We ran LDA on AlRu2Nb in P4/mmm, no. 123 and found that its density of states within about 0.2 eV of the Fermi level is 0.318 states/eV per atom.
We ran PBEsol on Al and found that its density of states within about 0.2 eV of the Fermi level is 0.391 states/eV per atom, its mean Fermi velocity is 14.95 10⁵ m/s, its shear modulus (Hill average) is 34.63 GPa, its Young's modulus (Hill average) is 91.22 GPa, its elastic constant C11 is 122.0 GPa and its elastic constant C12 is 63.51 GPa. In experiments on it, the shear modulus is 25 GPa, the Young's modulus is 70 GPa (bulk), the C11 is 108.2 GPa (single crystal, 293 K, isothermal) and the C12 is 60.7 GPa (fcc, 298 K).
When BeCu2Ni in P4/mmm, no. 123 is calculated with PW91, the density of states within about 0.2 eV of the Fermi level is 0.279 states/eV per atom and the mean Fermi velocity is 6.519 10⁵ m/s.
We ran PBEsol on AgBSi in P63/mmc, no. 194 (pressure: 5 GPa) and found that its density of states within about 0.2 eV of the Fermi level is 0.147 states/eV per atom.
When NiPdFe in Imm2, no. 44 is calculated with BLYP, the density of states within about 0.2 eV of the Fermi level is 0.727 states/eV per atom, the mean Fermi velocity is 3.532 10⁵ m/s, the spin polarisation near the Fermi level is -60.31 % and the largest spin moment on one atom is 2.975 μB.
When AgInPCl in P-6m2 is calculated with PBE, the density of states within about 0.2 eV of the Fermi level is 0.545 states/eV per atom and the mean Fermi velocity is 5.095 10⁵ m/s.
When WPdTe4 in P-3m1, no. 164 is calculated with rev-vdW-DF2, the density of states within about 0.2 eV of the Fermi level is 0.556 states/eV per atom.
We ran r2SCAN+rVV10 on NbMoS3Se in Pm, no. 6 and found that its density of states within about 0.2 eV of the Fermi level is 0.422 states/eV per atom.
We ran PBE on rock-salt ScSb in Fm-3m, no. 225 (+1% strain applied along the [001] axis) and found that its density of states within about 0.2 eV of the Fermi level is 0.181 states/eV per atom and its mean Fermi velocity is 6.955 10⁵ m/s.
When GaCuO2 in Cmc21, no. 36 (pressure: 10 GPa) is calculated with LDA (remark: doubtful), the density of states within about 0.2 eV of the Fermi level is 0.111 states/eV per atom.
We ran PBEsol on ZrCuHg2 in F-43m (+3% biaxial strain in the (001) plane) and found that its density of states within about 0.2 eV of the Fermi level is 0.412 states/eV per atom, its mean Fermi velocity is 5.484 10⁵ m/s and its energy relative to the unstrained cell is 6.201 meV/atom.
When NbWO4 in Cmmm, no. 65 is calculated with PBE, the density of states within about 0.2 eV of the Fermi level is 0.496 states/eV per atom.
We ran PBE on CuSrO2 in Cmcm, no. 63 and found that its density of states within about 0.2 eV of the Fermi level is 0.177 states/eV per atom.
When C54 TiSi2 in Fddd (+2.25% uniaxial strain along [010]) is calculated with PBEsol, the density of states within about 0.2 eV of the Fermi level is 0.370 states/eV per atom, the energy relative to the unstrained cell is 6.707 meV/atom and the uniaxial stress, positive in tension is 6.939 GPa.
We ran PBEsol on TiTaCu6 in Pmm2 (+1.2% shear strain between [100] and [001]) and found that its density of states within about 0.2 eV of the Fermi level is 0.480 states/eV per atom, its energy relative to the unstrained cell is 0.257 meV/atom and its shear stress is 0.529 GPa.
When NiCu2Co in Cm, no. 8 is calculated with LDA (VWN), the density of states within about 0.2 eV of the Fermi level is 0.967 states/eV per atom, the mean Fermi velocity is 2.529 10⁵ m/s, the spin polarisation near the Fermi level is -62.39 % and the largest spin moment on one atom is 1.550 μB.
When Zr4Al3 in P6/mmm (-1.2% biaxial strain in the (0001) plane) is calculated with PW91, the density of states within about 0.2 eV of the Fermi level is 0.544 states/eV per atom.
We ran r2SCAN+D3(BJ) on Cu2CdSnO4 in I4mm and found that its density of states within about 0.2 eV of the Fermi level is 0.378 states/eV per atom.
When ordered PdIn0.5Al1.5 in Fmm2, no. 42 ((100)-plane biaxial strain: +2%, cell clamped out of plane) is calculated with PBE, the density of states within about 0.2 eV of the Fermi level is 0.411 states/eV per atom.
We ran PBE on TlCo2Li in P63/mmc, no. 194 and found that its density of states within about 0.2 eV of the Fermi level is 1.044 states/eV per atom, its spin polarisation near the Fermi level is -60.04 % and its largest spin moment on one atom is 1.422 μB.
When beta1-AlCu3 (pressure: 12 GPa) is calculated with PBEsol, the density of states within about 0.2 eV of the Fermi level is 0.257 states/eV per atom and the mean Fermi velocity is 11.86 10⁵ m/s.
When antiperovskite ZnFe3N is calculated with r2SCAN, the density of states within about 0.2 eV of the Fermi level is 0.670 states/eV per atom, the spin polarisation near the Fermi level is -71.93 % and the largest spin moment on one atom is 2.463 μB.
We ran rev-vdW-DF2 on PdPtSi in F-43m, no. 216 (uniaxially strained by +3% along [001], zero transverse strain) and found that its density of states within about 0.2 eV of the Fermi level is 0.425 states/eV per atom, its mean Fermi velocity is 6.871 10⁵ m/s, its energy relative to the unstrained cell is 5.021 meV/atom and its uniaxial stress, positive in tension is 4.032 GPa.
We ran PBEsol on Ag2SeP in R-3m, no. 166 (pressure: 7.5 GPa) and found that its density of states within about 0.2 eV of the Fermi level is 0.463 states/eV per atom and its mean Fermi velocity is 7.705 10⁵ m/s.